Ti5Ir (C2/m); LDA (VWN); N(E) within ~0.2 eV of EF: 1.475 states/eV per atom
Sc4RhNi2Zn (R-3m); r2SCAN meta-GGA; N(E) within ~0.2 eV of EF: 0.598 states/eV per atom